[DFT-LDA] La3YN4 (lanthanum yttrium nitride) in Pm-3m, cubic (remark: doubtful: it includes the strain energy of another functional's geometry): LaN–YN mixing energy (Fm-3m endmembers as reference) = 72.87 meV/atom